rev-vdW-DF2 gives surface reaction Ti(CH3)Cl3* → TiCl3* + CH3* over Si-terminated C54-phase TiSi2(111) pre-covered by 8.8 Si atoms per square nanometre (supercell area of 1.36 nm²) a Ti–C distance in the transition state, breaking bond of 2.27 Å, a magnitude of the imaginary frequency at the transition state in the rigid-slab approximation of 62 1/cm, a q_Bader(ads) at the TS of -0.33 e and a ZPE difference between transition state and initial state of 0.02 eV.
rev-vdW-DF2 predicts that the surface step Ti(CH3)Cl3* + H* → TiCl3* + CH4* on the Al-terminated Al3Ti(110) surface carrying 17.1 preadsorbed H per nm² (supercell area of 1.4 nm²) (remark: the layer rearranges into a higher form than its reference, and a lower one may exist; the search may have missed a lower arrangement of the layer) has a Ti–C distance in the transition state, breaking bond of 2.26 Å, a C···H distance in the TS geometry (bond making) of 1.51 Å, a magnitude of the imaginary frequency at the transition state in the rigid-slab approximation of 891 1/cm, a q_Bader(ads) at the TS of -1.51 e and a ZPE difference between transition state and initial state of 0.02 eV.
rev-vdW-DF2 gives scission of surface-bound Ti(CH3)Cl3 into surface-bound TiCl3 and CH3 on the Si/Ti termination of Ti5Si3(0001) (remark: a stray imaginary mode, so a lower structure may lie near; the program warned about an electronic state; it probably has a faster way to split) a Ti–C distance in the transition state, breaking bond of 2.82 Å, a magnitude of the imaginary frequency at the transition state in the rigid-slab approximation of 121 1/cm, a q_Bader(ads) at the TS of -1.16 e and a ZPE difference between transition state and initial state of -0.08 eV.